Calculated properties

When a two-layer slab of CdI2-type CaBr2 stacked parallel as AbC AbC (stacking written from the bottom layer up, anion sites capitalized) is calculated with DFT (LDA) (remark: not checked against measurements), the interlayer spacing d (between the facing atomic planes) is 2.980 Å, the interlayer shear frequency ωS in the rigid-layer model is 16.1 1/cm and the rigid-layer LBM frequency is 31.7 1/cm. We ran r2SCAN+rVV10 on a parallel-aligned GaSe homobilayer with AbbA-BccB stacking order (at 8 GPa vertical pressure, sites listed from the bottom up, capitals for anions) (remark: not checked against measurements) and found that its interlayer spacing d (between the facing atomic planes) is 2.630 Å, its out-of-plane potential difference (top minus bottom, in vacuum) is -58.4 mV, its interlayer shear frequency ωS in the rigid-layer model is 30.9 1/cm, its rigid-layer LBM frequency is 56.1 1/cm, its site-averaged interlayer electrostatic potential difference φ_upper − φ_lower is -59.4 mV and its interlayer electron transfer (bottom to top) is 2.92 ×10¹² cm⁻².